Computed values

rev-vdW-DF2 gives orthorhombic YLuZrP₃ (space group Cmcm) (remark: doubtful: it includes the strain energy of another functional's geometry) a ΔH_mix relative to Y₂ZrP₃ (I4/mmm) and Lu₂ZrP₃ (I4/mmm) of 3.895 meV atom⁻¹.